Simulation summary

According to r2SCAN molecular dynamics, the recoil ejection of HfF from the surface of reconstructed clean monoclinic HfO2(001) in which each replaced O then gave way to 2 F, at 2.8 per nm² (one trajectory at a recoil energy of 21.16 eV, collective outward-normal kick to HfF including bridging ligands, 4 Hf-O, 1 Hf-F and 1 F-Hf surface bonds, Hf 1.21 Å below the highest atom, 1.06 nm² cell, 0 K, departing species defined as the kicked atoms and any ligands hanging on them, excluding any that split off) has a magnetic moment within the departing fragment's atomic spheres at 115.41 fs of 0.00 Bohr magnetons, a magnetic moment within the departing fragment's atomic spheres at 140.88 fs of 0.00 Bohr magnetons, a magnetic moment within the departing fragment's atomic spheres at 175.97 fs of 0.00 Bohr magnetons, a magnetic moment within the departing fragment's atomic spheres at 207.69 fs of 0.00 Bohr magnetons and a magnetic moment within the departing fragment's atomic spheres at 242.48 fs of 0.00 Bohr magnetons.
At the HSE06 on r2SCAN geometries level, an O atom (bonded to 1 Ga and 3 Zn at 1.85 to 2.06 Å) in amorphous In-Ga-Zn oxide (In:Ga:Zn = 2:1:3) (defect-free, quenched sample 3) (remark: such values missed their lab check; a learned potential made the glass) shows an oxygen-17 quadrupolar coupling C_Q of -2.99 MHz.
At the rev-vdW-DF2 level, an antiparallel bilayer of H-WTe2 on PtS2 in AbC CbC stacking (sites lettered from the bottom, anions in capitals, strained to a common lattice) (remark: not checked against measurements) shows an out-of-plane potential difference (top minus bottom, in vacuum) of 191.5 mV.
According to r2SCAN on r2SCAN+rVV10 geometries, intact adsorbed SiMe3(NMe2) on bare 4H-SiC(11-20) (coverage 0.93 per nm²) (remark: at best metastable, as a reacted form is lower) has a vacuum level (VL) shift due to the adsorbate, referenced to the adsorbate-free surface of -1.48 eV.
According to transition-state theory on RPBE//r2SCAN+rVV10, the reaction WCl5 → WCl4* + Cl* (dissociative adsorption) on bare Co(0001) (0.84 nm² cell) (remark: r2SCAN+rVV10 missed its lab check on barriers; its electronic state is in doubt) has a lg(k/s⁻¹), adsorbed state → TS, at 100 °C of 10.8, a lg(k/s⁻¹), adsorbed state → TS, at 200 °C of 11.2, a lg(k/s⁻¹), adsorbed state → TS, at 300 °C of 11.4 and a lg(k/s⁻¹), adsorbed state → TS, at 400 °C of 11.5.
At the HSE06 level, polar orthorhombic (Pca21) ZrO2 with Ca on 6.25% of the cation sites and Nb on 12.5% of the cation sites (stress-free, one quasi-random Zr26Nb4Ca2O64 cell, single domain, axis 1 the long one and 3 along the polarization as counted from fluorite) (remark: not checked against measurements) shows a C11 of 283 GPa, a C22 of 375 GPa, a C33 of 379 GPa, a C23 of 124 GPa, a C13 of 83 GPa and a C12 of 105 GPa.
According to r2SCAN, one added water molecule (whole or as two hydroxyls) in amorphous In-Zn oxide (In:Zn = 1:3) (at a site beside a void where it rests at charge 0 as two hydroxyls, with O bonded to Zn at 2.00 Å, In at 2.14 Å, Zn at 2.15 Å, and O bonded to Zn at 1.94 Å, Zn at 2.02 Å, Zn at 2.10 Å, Fermi level at the conduction band minimum, against water vapour) (remark: a learned potential made the glass; not checked against measurements, and a related check on crystals missed; without dispersion; one site in one model) has a defect formation energy, q = 0 of -1.38 eV.
At the HSE06-D3(BJ)//r2SCAN+rVV10 level, the etch step (*Si)SiF3 + HCl(g) → *SiH + SiClF3(g) (HCl breaking the last Si-Si back bond; once the site has reacted with 2 HF) on Si(110) with a single hydrogen atom chemisorbed on each first-layer silicon atom (cell area 1.25 nm²) (remark: not checked against measurements; may include the relief of strain in an etched pit) shows an energy of the separated products relative to the separated reactants of -1.90 eV, an energy of the adsorbed products relative to the separated reactants of -2.22 eV and an energy required to desorb the volatile reaction product of 0.32 eV.
At the transition-state theory on r2SCAN+rVV10 level, a single Co atom adsorbed at the B step edge (triangular microfacet) of Os(0001) (remark: this method missed its lab check on barriers) shows a hopping rate per path along the step edge, at its foot, at 25 °C of 1200 s⁻¹, a hopping rate per path along the step edge, at its foot, at 100 °C of 88000 s⁻¹, a hopping rate per path along the step edge, at its foot, at 250 °C of 1.2e+07 s⁻¹ and a hopping rate per path along the step edge, at its foot, at 400 °C of 1.8e+08 s⁻¹.
At the CCSD(T)//ωB97X-D3(BJ) level, the gas-phase dissociation Se(NEt2)(OH) → Se(OH) + NEt2 (remark: not checked against measurements) shows a bond dissociation energy at 0 K of 2.30 eV.
At the optB86b-vdW on r2SCAN geometries level, Hf migration by the vacancy mechanism in Al3Sc (space group Pm-3m) (starting from Hf on Al's site and a vacancy of Al, whose lowest pair has Hf moved to Sc's site) (remark: not checked against measurements; the host rearranges differently round the pair and the lone vacancy) shows an Eb(solute–vacancy), with Eb > 0 for attraction of 0.29 eV.
At the PBE0-D3(BJ)//ωB97X-D3(BJ) level, the gas-phase reaction of PtCl2(CO)2 with SiHCl3 giving the oxidative-addition product PtH(SiCl3)Cl2(CO)2 (remark: the same calculation in ωB97M-V missed its lab check on activation energies) shows a H(TS) − H(separated reactants) at 298 K on the singlet (S = 0) surface of 107.2 kJ mol⁻¹.
At the RPBE-D3//r2SCAN+rVV10 level, MoO2Cl2 adsorbate on bixbyite Y2O3(111) bearing 9.3 F per nm² from fluorination (non-dissociative adsorption, θ = 0.52 nm⁻²) (remark: not checked against measurements; one of several forms of this termination) shows an adsorption energy, negative when adsorption is favourable of -1.50 eV.
According to PBEsol on HSE06 geometries, the complex formed by a C-on-O substitution and a Si-on-Al substitution (CO–SiAl) in α-alumina (charge +1, spin 1, about C1 symmetry, nucleus: Al with 5 O at 1.81 to 1.99 Å and 1 C at 2.18 Å, 2.18 Å from the atom with the most spin) (remark: the isotropic part lacks core polarization) has a ²⁷Al Fermi contact coupling A_iso of 31.8 MHz and a b(²⁷Al) = (A∥ − A_iso)/2 of 5.96 MHz.
At the PBEsol on r2SCAN geometries level, the recoil ejection of AlBr from the surface of surface obtained by adding 4.4 Br atoms per nm² to bare Al(110) (kick along the outward normal to the group AlBr as a whole with ligands that it shared with its neighbours, which has 7 Al-Al and 1 Br-Al bonds to the surface and whose Al lies 2.40 Å below the highest atom, 0.90 nm² cell at 0 K) (remark: the same calculation in r2SCAN missed its lab check on differences between elements' cohesive energies) shows an unrelaxed removal energy of neutral AlBr (all atoms fixed) of 2.76 eV.
At the r2SCAN+rVV10 level, the W/o-Hf0.5Zr0.5O2/W stack in short circuit ((001)-oriented Pca2_1 film, (110)-oriented metal) (8 cation planes thick, ordered alloy, bcc W strained to fit the film, abrupt single-domain model, polarization counted from cubic fluorite, with V in place of all the outermost cations and 1/2 O added for each outermost cation at its top interface, polarized toward the top interface) (remark: not checked against measurements; sensitive to spin) shows an out-of-plane E-field in the film (negative if depolarizing) of 5.2 MV/cm.
At the HSE06 on r2SCAN geometries level, an In atom (bonded to 6 O; 3.74 Å from the defect) at interstitial H (charge +1; as a hydroxyl; nearest metals Ga at 2.2 Å, In at 2.6 Å, In at 3.0 Å, Ga at 3.1 Å and In at 3.2 Å) in a-InGaO (In:Ga = 3:1) (remark: such values missed their lab check, which had only other elements; a learned potential made the glass) shows a ¹¹⁵In quadrupolar coupling constant C_Q of 222 MHz.
At the r2SCAN+rVV10//rev-vdW-DF2 level, CO2* on O-precovered Ir(211), 9.1 O nm⁻² (supercell area of 1.09 nm²) (remark: the same calculation in rev-vdW-DF2 missed its lab check on clean surfaces; the layer has a lower arrangement that the search missed; the search may have missed a lower arrangement of the layer) shows a surface binding energy of the adsorbate, Eb (negative if bound) of -0.41 eV.
According to rev-vdW-DF2, an ordered monolayer of the carboxylic acid C9H18O2 (R-COOH → RCOO* + ½ H2, R = octyl) on bare WC(0001), ending in W (4.55 molecules/nm², 1 per cell) (remark: this kind of calculation missed its lab check; a carboxylate has bent over, and binds through its carbon too) has a height of the monolayer's topmost atom above that of the uncoated surface, excluding hydrogen atoms of 10.2 angstrom.
At the collision theory for hard spheres 5 Å across level, gas-phase abstraction from VCl4 by SiCl3 to form VCl3 and SiCl4 (remark: not checked against measurements; no saddle was found, and the real rate may be far lower) shows a log10 k∞ at 100 °C (upper limit, k∞ in cm³ molecule⁻¹ s⁻¹) of -9.6, a log10 k∞ at 200 °C (upper limit, k∞ in cm³ molecule⁻¹ s⁻¹) of -9.6, a log10 k∞ at 300 °C (upper limit, k∞ in cm³ molecule⁻¹ s⁻¹) of -9.5 and a log10 k∞ at 400 °C (upper limit, k∞ in cm³ molecule⁻¹ s⁻¹) of -9.5.
According to PBEsol, the Σ99 (771)[1-10] symmetric tilt grain boundary in rock-salt MgO (remark: not checked against measurements; a lower structure may exist; the work of separation may be too high; may not be converged; may depend on the cell's size) has an ideal work of separation of 2.14 J/m2.
According to HSE06 on r2SCAN geometries, an H atom (neighbours Ga at 1.61 Å (which has 3 O), Zn at 2.03 Å (4 O); nearest O at 2.51 and 2.53 Å) at an O vacancy holding one H (charge +1; as H on metal; the missing O was bonded to 2 Ga and 1 Zn; nearest metals Ga at 1.7 Å, Ga at 1.7 Å, Zn at 2.6 Å, Ga at 3.5 Å and Zn at 3.5 Å) in amorphous phase of In-Ga-Zn-O with 2:3:1 cation stoichiometry (remark: such values missed their lab check, which had only other elements; a learned potential made the glass; includes a lasting rearrangement of the glass) has an electric quadrupole coupling constant C_Q of the ²H nucleus of 0.068 MHz and an electric field gradient asymmetry parameter of 0.14.
At the r2SCAN+rVV10//rev-vdW-DF2 level, the reaction Rh(EtCp)(cod)* → Rh(cyclo[CH2CH2CHCHCH2CHCHCH])(EtCp)* + H* on Rh(111) precovered with 7.6 O per nm² (1.57 nm² cell, cod: 1,5-cyclooctadiene) (remark: the same calculation in rev-vdW-DF2 missed its lab check on clean surfaces' barriers; includes a transfer of charge that depends on the cell, and is probably overstated; the layer has a lower arrangement that the search missed; the layer rearranges into a higher form than its reference, and a lower one may exist; the search may have missed a lower arrangement of the layer; the slab's lower magnetic state isn't used) shows an activation energy (Ea) relative to the adsorbed reactant state of 0.76 eV.
According to HSE06 ΔSCF on r2SCAN geometries, C on As's site next to Si on B's site in cubic BAs (space group F-43m) (charge 0, atom: Si with 1 C at 1.89 Å and 3 As at 2.33 Å, part of the defect) (remark: such values missed their lab check; one k-point can split like atoms by about 0.3 eV; the frozen core may make Si's shifts 10 to 20% too large) has a Si 2p core-level binding energy shift relative to substitutional Si on the B site in charge state +1 of -0.25 eV.